pair of neutral Mo and Sn atoms in vacuum, pair energy minus the sum of the isolated-atom energies, lowest state found; scalar-relativistic r2SCAN (remark: not checked against measurements); interaction energy (1.4 Å apart) 47.52 eV; interaction energy (1.5 Å apart) 31.70 eV; interaction energy (1.6 Å apart) 20.33 eV; interaction energy (1.8 Å apart) 7.586 eV; interaction energy (2 Å apart) 1.953 eV; interaction energy (2.2 Å apart) -0.373 eV
tetragonal (P42/nmc) ZrO2 with Al on 12.5% of the cation sites and compensating vacancies on 3.12% of the O sites, with the dopants filling adjacent cation planes in turn, normal to the polar phase's b axis, stress-free, Zr28Al4O62 cell; LDA (remark: the same calculation in r2SCAN+rVV10 missed its lab check); mean static permittivity (at fixed strain) 31.4; lowest principal static permittivity (at fixed strain) 23.5; middle principal static permittivity (at fixed strain) 35.1; highest principal static permittivity (at fixed strain) 35.7
rhombohedral yttrium oxyfluoride (R-3m, no. 166), interstitial nitrogen; HSE06 (remark: a lower state may be missing; the guest may have taken a host atom's site; a further charge may be stable; this method missed its lab check); lowest stable charge -3 e
gaseous MoF2(OH)⁺, triplet, cation of: difluoro(hydroxo)molybdenum; r2SCAN-D4//ωB97X-D3(BJ) (remark: the singlet is spin-contaminated, so the true gap is probably about twice this); electronic energy of the singlet relative to the triplet 0.26 eV